Calculated properties

| Compound | Symmetry | Case | Functional | Remark | Fe–B distance to the 4 nearest B neighbors [Å] | Fe–N distance to the 3 nearest N neighbors [Å] | Fe–N distance (4th to 6th nearest N atoms) [Å] |
|---|---|---|---|---|---|---|---|
| BN | F-43m | iron in an interstitial position (Fe_i), defect charge of +2 | HSE | from a small supercell, whose images affect the defect strongly | 1.80 | 1.88 | 1.90 |